SrGaAlS4 (P4/nbm) was studied in r2SCANh, where its computed E$_{gap}$ equals 4.34 eV.
ordered In$_{0.25}$Al$_{0.75}$Sb (Pmm2) (+0.8% uniaxial strain parallel to [100]) was studied in r²SCAN, where its computed E$_{gap}$ equals 1.23 eV.
CrFe$_2$Si (I4/mmm) was studied in PBEsol+DMFT, where its computed E$_{gap}$ equals 0.00 eV.
Within HSE06, Hf$_2$SSe$_2$Te (P3m1) (at the lattice parameters of Ge$_2$SSe$_2$Te) is found to have a computed E$_{gap}$ of 0.00 eV.
Within HSE06, barium aluminum tantalate (Fm$\bar{3}$m) (+1% uniaxial strain parallel to [001]) is found to have a computed E$_{gap}$ of 4.73 eV.
Fr$_3$TeSe (P$\bar{6}$) was studied in DSH, where its computed E$_{gap}$ equals 3.18 eV.
Within HSE06, ordered Mg$_{0.75}$Hg$_{0.25}$O (Pmmm) is found to have a computed E$_{gap}$ of 1.35 eV.
ZrS2 (R-3m) (+1.5% biaxial strain in the (0001) plane) was studied in evGW0@r2SCAN, where its computed E$_{gap}$ equals 1.90 eV. When ZrS2 (P-3m1) is measured, the band gap is 1.68 eV (n-type).
Within MVS, Pb4SnTe5 (R-3m) (-1% biaxial strain in the (0001) plane) is found to have a computed E$_{gap}$ of 0.87 eV. In experiments on Pb0.8Sn0.2Te (alloy, Fm-3m), the band gap is 0.21 eV (300 K, p-type, electrolyte contact, near-surface region, capacitance-voltage extrapolation).
HgGa$_4$P$_4$Te (R3m) (-1.2% (0001) biaxial strain) was studied in HSE06, where its computed E$_{gap}$ equals 0.39 eV.
Within r²SCAN, Mg$_2$HfZrPt$_4$ (P4/mmm) is found to have a computed E$_{gap}$ of 0.00 eV.
Within HSE06, LiZrPtGa (F$\bar{4}$3m) is found to have a computed E$_{gap}$ of 1.80 eV.